crystal; case; functional; result
solid Rh(C5Me5)(cod); molecular crystal, space group P21/c, 4 formula units per primitive cell, hypothetical packing copied from the Co analogue; rev-vdW-DF2; "average length of the Rh–C bonds 2.192 Å; intermolecular d_min(C···H) 2.62 Å; intermolecular d_min(H···H) 2.17 Å; intermolecular d_min(C···C) 3.37 Å"
solid Rh(C8H12)(C7H7O) (C8H12 has SMILES CC1=C(C)C(C)=C1C, C7H7O has SMILES CC([O-])=C1C=CC=C1); molecular crystal, space group P-1, 2 formula units per primitive cell, hypothetical packing copied from the Co analogue; rev-vdW-DF2; "average length of the Rh–C bonds 2.183 Å; intermolecular d_min(C···H) 2.63 Å; intermolecular d_min(O···H) 2.41 Å; intermolecular d_min(H···H) 2.30 Å; intermolecular d_min(Rh···O) 4.31 Å"